dried a-SiO₂ slab with a free OH coverage of 1.4 nm⁻² and strained Si exposed at the surface, C atom (in C3H6O; bonded to 3 H and C; 0.2 Å above the adsorbate-free surface's top heavy atom) of reacted acetone (inserted into a surface Si-O bond), adsorption density 0.69 nm⁻² / PBEsol ΔSCF on r2SCAN+rVV10 geometries (remark: its lab check passed, but had no case like this; one small patch, and a learned potential made the glass; the surface is metastable, as it has a lower form; other products may be lower) / C 1s binding energy (referenced to the vacuum level of the adsorbate-free surface, calibrated to one measured line): 290.51 eV
amorphous HfO2 with 6.7 OH per nm², C atom (bonded to 4 C) of intact adsorbed tBuCOOH, coverage 0.84 per nm² / PBEsol ΔSCF on r2SCAN+rVV10 geometries (remark: its lab check passed, but had no case like this; one small patch, and a learned potential made the glass; at best metastable, as a reacted form is lower) / C 1s binding energy (referenced to the vacuum level of the adsorbate-free surface, calibrated to one measured line): 290.57 eV
clean Ru(0001) surface, C atom (bonded to 2 H and 2 C; 3.4 Å above the adsorbate-free surface's top heavy atom) of intact adsorbed HexSH, adsorption density 0.99 nm⁻² / PBEsol ΔSCF on r2SCAN+rVV10 geometries (remark: its lab check passed, but had no case like this; at best metastable, as a reacted form is lower) / C 1s binding energy (referenced to the Fermi level, calibrated to one measured line): 284.69 eV